DFT results

C1 N1 Nb1 Ta1 (space group No. 156), periodic 1/1 multilayer by DFT-PBEsol → volume 11.0 Å³ per atom